Calculated properties

When Li2HgSI2 [Cmc21] is calculated with r2SCAN+rVV10, the EFG tensor eigenvalue V_zz for Li is -0.044 ×10²¹ V/m², the lithium electric field gradient (EFG) asymmetry parameter is 0.60, the size of the Li NMR quadrupolar coupling C_Q is 0.042 MHz, the highest Li NQR frequency is 0.022 MHz, the EFG tensor eigenvalue V_zz for S is -14.7 ×10²¹ V/m² and the sulfur electric field gradient (EFG) asymmetry parameter is 0.41.
When PtF4 [P2_12_12_1] is calculated with r²SCAN, the energy separation between the two highest valence bands is 0.00 eV.
We ran r2SCAN+U on MnAlO3 [P-1] and found that its Al–O nearest-neighbor distance is 1.84 Å and its Mn–O nearest-neighbor distance is 1.88 Å.
We ran r²SCAN on Y6SnP2Se3 [C2/m] and found that its g(E_F) is 0.32 per eV per atom.
When Pd3P [Pnma] is calculated with r²SCAN, the Bader volume averaged over Pd sites is 15.6 Å^3 and the Bader volume averaged over P sites is 11.8 Å^3.
When C8H6N2O4 [C222_1] is calculated with r2SCAN+rVV10, the energy separation between the two highest valence bands is 0.00 eV.
When SrLaNiRuO6 [Pc] is calculated with r2SCAN+U shifted to the HSE06 gap, the RI (long-wavelength limit) is 2.38, the electronic dielectric constant is 5.68, the n at 589 nm is 2.55, the birefringence Δn at long wavelengths is 0.025, the Δn at 589 nm is 0.045 and the threshold energy for direct absorption of 1 per micrometer is 2.71 eV.
When Rb3La2UTe6 [C2/m] is calculated with r2SCAN+rVV10, the net magnetic moment μ is 0.25 μ_B/atom.